Calculated properties

compound	system	method	remark	result
hexagonal lanthanum oxide	substitutional hafnium impurity at the lanthanum site adjacent to a substitutional hafnium impurity at the lanthanum site (Hf_La–Hf_La), energetically preferred configuration in each charge state	HSEsol	depends on the cell's size; its two charges lie on unlike sites or axes; not checked against measurements	linear pressure coefficient of ε(+2/0) − E_VBM -2 meV/GPa; pressure derivative of the (+2/0) level depth below the conduction-band minimum 3 meV/GPa
rhombohedral lanthanum aluminate	substitutional chromium impurity at the aluminum site (Cr_Al), energetically preferred configuration in each charge state	hybrid DFT (HSE06)	rough, as the host's stress is far from linear; not checked against measurements	linear pressure coefficient of ε(+2/+1) − E_VBM 2 meV/GPa; pressure derivative of the (+2/+1) level depth below the conduction-band minimum -12 meV/GPa